First-principles data

Formula	System	Method	Remark	Em at +2% biaxial (001) in-plane strain [eV]
rutile germania	diffusion of interstitial titanium, path: the lowest for long-range travel along one line, charge +2	DFT-r2SCAN	a rival form or path lies close; a doubtful electronic state; it may have changed its form; not checked against measurements	1.596